DFT results

InSnSe3 (P-1), (001) surface, 21.6 Å film by LDA (remark: doubtful: it includes the strain energy of another functional's geometry) => γ_surf 0.5 J/m²
MgNbCo₂ (#225), (110)-oriented surface, slab thickness = 10.6 Å by PBEsol => γ_surf 2.0 J/m²